Simulation summary

crystal & symmetry & method & result & experiment \\
\hline
LaYRuPd & F-43m & MACE-MPA-0 (machine-learned potential) & shear modulus (Hill average) 20.31 GPa; Young's modulus (Hill average) 56.34 GPa; elastic constant C11 120.8 GPa; elastic constant C12 64.09 GPa; elastic constant C44 16.22 GPa; Poisson's ratio (Hill average) 0.387 & - \\
Zr6GaBi2 & P-62m & PET-OMAD-S (machine-learned potential) & shear modulus (Hill average) 45.03 GPa; Young's modulus (Hill average) 117.5 GPa; elastic constant C11 163.2 GPa; elastic constant C12 77.27 GPa; elastic constant C13 77.31 GPa; elastic constant C33 122.5 GPa & - \\
Au2HgO4 & I41/a & MACE-MPA-0 (machine-learned potential) & shear modulus (Hill average) 30.51 GPa; Young's modulus (Hill average) 81.80 GPa; elastic constant C11 137.0 GPa; elastic constant C12 66.15 GPa; elastic constant C13 56.92 GPa; elastic constant C33 136.8 GPa & - \\
Li3AcBi2 & P-3m1 & PET-MAD-S 1.6 (machine-learned potential) & shear modulus (Hill average) 21.58 GPa; Young's modulus (Hill average) 52.43 GPa; elastic constant C11 63.54 GPa; elastic constant C12 9.11 GPa; elastic constant C13 15.08 GPa; elastic constant C33 71.16 GPa & - \\
Ta8Nb3 & C2/m & PET-OMat-S (machine-learned potential) & shear modulus (Hill average) 26.19 GPa; Young's modulus (Hill average) 74.97 GPa; Poisson's ratio (Hill average) 0.431; longitudinal speed of sound in a polycrystal 3.895 km/s; transverse speed of sound in a polycrystal 1.355 km/s; elastic Debye temperature 174.1 K & - \\
Co3PtPd2 & C2/m & EAM (force field) & shear modulus (Hill average) 60.98 GPa; Young's modulus (Hill average) 167.2 GPa; Poisson's ratio (Hill average) 0.371; longitudinal speed of sound in a polycrystal 4.895 km/s; transverse speed of sound in a polycrystal 2.217 km/s; elastic Debye temperature 316.1 K & - \\
MnNiP & P4/nmm & PET-OMat-S (machine-learned potential) & shear modulus (Hill average) 86.58 GPa; Young's modulus (Hill average) 223.5 GPa; elastic constant C11 282.9 GPa; elastic constant C12 139.1 GPa; elastic constant C13 101.9 GPa; elastic constant C33 351.6 GPa & - \\
Ca3Au3PSb2 & P-62m & GGA-PBEsol & shear modulus (Hill average) 30.89 GPa; Young's modulus (Hill average) 81.14 GPa; elastic constant C11 120.2 GPa; elastic constant C12 58.76 GPa; elastic constant C13 49.49 GPa; elastic constant C33 100.6 GPa & - \\
Ti5Ni7 & P-3m1 & PET-OMat-S (machine-learned potential) & shear modulus (Hill average) 68.92 GPa; Young's modulus (Hill average) 181.5 GPa; elastic constant C11 283.8 GPa; elastic constant C12 108.2 GPa; elastic constant C13 102.3 GPa; elastic constant C33 291.4 GPa & - \\
HfPt2Cu & Pmmn & MACE-MPA-0 (machine-learned potential) & shear modulus (Hill average) 67.23 GPa; Young's modulus (Hill average) 180.8 GPa; Poisson's ratio (Hill average) 0.344; longitudinal speed of sound in a polycrystal 4.124 km/s; transverse speed of sound in a polycrystal 2.009 km/s; elastic Debye temperature 268.0 K & - \\
CdHg5S2Se2Te2 & C2 & PET-OMat-S (machine-learned potential) & shear modulus (Hill average) 13.98 GPa; Young's modulus (Hill average) 37.66 GPa; highest zone-centre vibration of the computed cell 234.2 cm⁻¹; energy of mixing from Cd3SSeTe and Hg3SSeTe in the Imm2 structure -7.370 meV/atom; Poisson's ratio (Hill average) 0.347; longitudinal speed of sound in a polycrystal 2.908 km/s & - \\
NiAu5 & C2/m & PET-OMat-S (machine-learned potential) & shear modulus (Hill average) 17.28 GPa; Young's modulus (Hill average) 49.81 GPa; Poisson's ratio (Hill average) 0.441; longitudinal speed of sound in a polycrystal 3.093 km/s; transverse speed of sound in a polycrystal 1.002 km/s; elastic Debye temperature 132.6 K & - \\
V2W6CN7 & P3m1 & MACE-MPA-0 (machine-learned potential) & shear modulus (Hill average) 165.2 GPa; Young's modulus (Hill average) 433.6 GPa; elastic constant C11 645.4 GPa; elastic constant C12 315.1 GPa; elastic constant C13 215.2 GPa; elastic constant C33 686.6 GPa & - \\
Sc4CSeS2 & Cmmm & PET-MAD-S 1.6 (machine-learned potential) & shear modulus (Hill average) 71.00 GPa; Young's modulus (Hill average) 171.9 GPa; highest zone-centre vibration of the computed cell 461.6 cm⁻¹; energy of mixing from Sc4CSe3 and Sc4CS3 in the Cmmm structure -26.75 meV/atom; Poisson's ratio (Hill average) 0.210; longitudinal speed of sound in a polycrystal 6.901 km/s & - \\
Rb2PdCl3I & Amm2 & PET-MAD-S 1.6+D3(BJ) (machine-learned potential) & shear modulus (Hill average) 8.65 GPa; Young's modulus (Hill average) 21.53 GPa; Poisson's ratio (Hill average) 0.244; longitudinal speed of sound in a polycrystal 2.661 km/s; transverse speed of sound in a polycrystal 1.547 km/s; elastic Debye temperature 158.5 K & - \\
Ca4Nb4Sn3Ge & Amm2 & PET-MAD-S 1.6 (machine-learned potential) & shear modulus (Hill average) 37.39 GPa; Young's modulus (Hill average) 94.24 GPa; highest zone-centre vibration of the computed cell 234.5 cm⁻¹; energy of mixing from CaNbGe and CaNbSn in the I4/mmm structure 11.45 meV/atom; Poisson's ratio (Hill average) 0.260; longitudinal speed of sound in a polycrystal 4.593 km/s & - \\
MgGa2Te4 & I-42m & MACE-MPA-0 (machine-learned potential) & shear modulus (Hill average) 13.96 GPa; Young's modulus (Hill average) 36.16 GPa; elastic constant C11 41.73 GPa; elastic constant C12 27.41 GPa; elastic constant C13 21.83 GPa; elastic constant C33 40.60 GPa & - \\
HgBi2 & P-3m1 & PET-MAD-S 1.6 (machine-learned potential) & shear modulus (Hill average) 11.35 GPa; Young's modulus (Hill average) 29.51 GPa; elastic constant C11 53.17 GPa; elastic constant C12 16.26 GPa; elastic constant C13 17.55 GPa; elastic constant C33 25.74 GPa & - \\
SrPdP & P-6m2 & SevenNet-0 (machine-learned potential) & shear modulus (Hill average) 19.70 GPa; Young's modulus (Hill average) 54.21 GPa; elastic constant C11 116.1 GPa; elastic constant C12 76.66 GPa; elastic constant C13 47.44 GPa; elastic constant C33 94.89 GPa & - \\
Pd2Pt6Si & Immm & PET-MAD-S 1.6 (machine-learned potential) & shear modulus (Hill average) 30.36 GPa; Young's modulus (Hill average) 86.92 GPa; highest zone-centre vibration of the computed cell 194.6 cm⁻¹; Poisson's ratio (Hill average) 0.431; longitudinal speed of sound in a polycrystal 3.798 km/s; transverse speed of sound in a polycrystal 1.318 km/s & - \\
SnGe2SiSeS7 & P1 & HSE & shear modulus (Hill average) 13.97 GPa; Young's modulus (Hill average) 34.11 GPa; energy of mixing from SnGe2SiSe8 and SnGe2SiS8 in the P2 structure 6.590 meV/atom; Poisson's ratio (Hill average) 0.221; longitudinal speed of sound in a polycrystal 3.500 km/s; transverse speed of sound in a polycrystal 2.095 km/s & - \\
In2S2Se & R-3m & rVV10 & shear modulus (Hill average) 22.22 GPa; Young's modulus (Hill average) 56.61 GPa; elastic constant C11 105.7 GPa; elastic constant C12 38.62 GPa; elastic constant C13 21.59 GPa; elastic constant C33 43.67 GPa & - \\
L10 AuCu & - & EAM (force field) & shear modulus (Hill average) 33.52 GPa; Young's modulus (Hill average) 92.21 GPa; elastic constant C11 193.2 GPa; elastic constant C12 93.80 GPa; elastic constant C13 116.1 GPa; elastic constant C33 118.5 GPa & AuCu (fcc, Fm-3m): Young's modulus 102.97 GPa (polycrystal) \\
NiRhAgCu3 & I4/mmm & SevenNet-0 (machine-learned potential) & shear modulus (Hill average) 39.28 GPa; Young's modulus (Hill average) 108.6 GPa; highest zone-centre vibration of the computed cell 254.3 cm⁻¹; energy of mixing from Rh2AgCu3 and Ni2AgCu3 in the P4/mmm structure -6.090 meV/atom; Poisson's ratio (Hill average) 0.383; longitudinal speed of sound in a polycrystal 4.626 km/s & - \\
Zn3Ga2Ge3N8 & P-4 & PET-OMat-S (machine-learned potential) & shear modulus (Hill average) 94.85 GPa; Young's modulus (Hill average) 237.2 GPa; elastic constant C11 240.1 GPa; elastic constant C12 116.5 GPa; elastic constant C13 120.9 GPa; elastic constant C33 229.4 GPa & - \\
Cs2AuCuSeS & P1 & r²SCAN & shear modulus (Hill average) 6.04 GPa; Young's modulus (Hill average) 16.12 GPa; Poisson's ratio (Hill average) 0.334; longitudinal speed of sound in a polycrystal 2.255 km/s; transverse speed of sound in a polycrystal 1.125 km/s; elastic Debye temperature 112.8 K & - \\
Ba3Pd3Ga2SiGe6 & Fmm2 & PET-OMAD-S (machine-learned potential) & shear modulus (Hill average) 35.32 GPa; Young's modulus (Hill average) 90.88 GPa; highest zone-centre vibration of the computed cell 268.0 cm⁻¹; energy of mixing from BaPdSiGe2 and BaPdGaGe2 in the I4mm structure -1.096 meV/atom; Poisson's ratio (Hill average) 0.286; longitudinal speed of sound in a polycrystal 4.099 km/s & - \\
Ti2NbCo4Ge4 & Immm & MACE-MPA-0 (machine-learned potential) & shear modulus (Hill average) 80.99 GPa; Young's modulus (Hill average) 211.9 GPa; highest zone-centre vibration of the computed cell 325.6 cm⁻¹; energy of mixing from Ti3Co4Ge4 and Nb3Co4Ge4 in the Immm structure -1.464 meV/atom; Poisson's ratio (Hill average) 0.308; longitudinal speed of sound in a polycrystal 6.122 km/s & - \\
NaZn2AlSeS3 & Cm & r²SCAN & shear modulus (Hill average) 21.55 GPa; Young's modulus (Hill average) 57.75 GPa; highest zone-centre vibration of the computed cell 438.8 cm⁻¹; Poisson's ratio (Hill average) 0.340; longitudinal speed of sound in a polycrystal 5.118 km/s; transverse speed of sound in a polycrystal 2.522 km/s & - \\
AuCu8 & I4/mmm & PET-OMAD-S (machine-learned potential) & shear modulus (Hill average) 48.72 GPa; Young's modulus (Hill average) 132.1 GPa; elastic constant C11 235.2 GPa; elastic constant C12 89.00 GPa; elastic constant C13 134.6 GPa; elastic constant C33 185.9 GPa & - \\
Hf4SbAs2P & P-6m2 & MACE-MPA-0 (machine-learned potential) & shear modulus (Hill average) 61.52 GPa; Young's modulus (Hill average) 157.9 GPa; elastic constant C11 169.7 GPa; elastic constant C12 69.76 GPa; elastic constant C13 111.7 GPa; elastic constant C33 191.6 GPa & - \\
MgMnNi2N & P4/mmm & SevenNet-0 (machine-learned potential) & shear modulus (Hill average) 34.52 GPa; Young's modulus (Hill average) 95.64 GPa; elastic constant C11 155.7 GPa; elastic constant C12 114.8 GPa; elastic constant C13 111.9 GPa; elastic constant C33 314.6 GPa & - \\